r²SCAN gives tricalcium divanadate (space group C2/m) (uniaxially strained by -2.25% along [010]) a largest V–ligand distance in the first coordination shell of 1.735 angstrom and a mean transverse strain ε_trans of 0.624 %.